Computed values

adsorbate-free Co (0001) facet, surface Co atom (bonded to 9 Co, and to O of the adsorbate; 0.1 Å above the adsorbate-free surface's top heavy atom; one of 4 alike) beside the adsorbed product of the step O2 → O* + O* (O2 dissociates at its O-O bond), coverage 1.19 per nm²
functional: PBEsol ΔSCF on r2SCAN+rVV10 geometries
remark: the product may have lower forms; about the mean of a spin-split line
EB(Co 2p3/2) − EB(substrate Co 2p3/2): 0.03 eV